Compound; Symmetry; Theory; Calculated band gap [eV]
trigonal NiCm₂HfAs₂F₄; P3m1, #156; DFT-HSE06; 0.83
Ba2MgTe3; Pnma; DFT-r2SCAN; 1.97
trigonal Y₂ScZrO₅N; P31m, #157; DFT-HSE06; 3.36
tetragonal AlReO₄; I4₁md, #109; DFT-HSE06; 0.10